Calculated properties

rhombohedral BTO (R3m, rhombohedral), uniaxial ε_[11$\bar{2}$0] = +1.5%, ε$_⊥$ = 0
functional: r2SCAN
energy relative to the unstrained cell: 1.980 meV/atom
uniaxial stress, positive in tension: 3.685 GPa

CsGeI$_6$Sb (P312, trigonal)
functional: HSE06
calculated band gap: 3.0 eV